Calculated properties

Q: What does HSE06 hybrid DFT give for LaAsSe (C2/m)?
A: The calculated band gap is 0.86 eV.